the reaction AlH(CH3)* → Al(CH3)* + H* on Al/Sc-terminated Al3Sc(111) / r2SCAN+rVV10//rev-vdW-DF2 (remark: the same calculation in rev-vdW-DF2 missed its lab check; no saddle was found on the path) / energy of the proposed path's top above the adsorbed reactant: 0.31 eV